interstitial O in a bcc Mo Σ27 (1 -4 1)/(-11 -4 5) asymmetric GB with 35.4° misorientation (site no. 3 of 87 in order of increasing energy from a machine-learning potential, 0.79 solutes per nm²) was studied in LAK + Landauer transport (remark: the same calculation in r2SCAN missed its lab check on pure metals' clean boundaries), where its increase in resistance-area product over the clean boundary equals 0.016 fΩ m², its area-normalized resistance equals 1.01 fΩ m², its R̄ (incident from (1 -4 1) grain) equals 54.7 %, its R̄ (incident from (-11 -4 5) grain) equals 53.9 % and its conductance per area from the Landauer formula equals 0.5367 ×10¹⁵ S/m². Within r2SCAN + Landauer transport, silicon on the Co sublattice at the Σ11 (113)[1-10] symmetric tilt grain boundary in fluorite CoSi2 (areal solute density 1.07 atoms/nm²) (remark: this method missed its lab check on pure metals' clean boundaries; the solute hardly binds there; the solute's site lies off the boundary plane; may not be converged) is found to have an increase in resistance-area product over the clean boundary of 0.030 fΩ m², an area-normalized resistance of 2.01 fΩ m², an average electron reflection coefficient of 61.7 % and a conductance per area from the Landauer formula of 0.3068 ×10¹⁵ S/m². B at the Σ3 (112) symmetric tilt boundary with a [1-10] tilt axis in fcc iridium (interstitial impurity, 1.38 impurity atoms per nm²) was studied in r2SCAN + Landauer transport (remark: this method missed its lab check on pure metals' clean boundaries; may not be converged), where its increase in resistance-area product over the clean boundary equals -0.031 fΩ m², its area-normalized resistance equals 0.543 fΩ m², its average electron reflection coefficient equals 52.0 % and its conductance per area from the Landauer formula equals 0.9568 ×10¹⁵ S/m². Within r2SCAN + Landauer transport, Ta at the Σ9 (221)[1-10] symmetric tilt grain boundary in fcc Cu (substituting for Cu, 5.21 solute atoms per nm²) (remark: this method missed its lab check on pure metals' clean boundaries; the solute changed the boundary's structure; may not be converged) is found to have an increase in resistance-area product over the clean boundary of 0.464 fΩ m², an area-normalized resistance of 0.714 fΩ m², an average electron reflection coefficient of 44.9 % and a conductance per area from the Landauer formula of 0.6289 ×10¹⁵ S/m².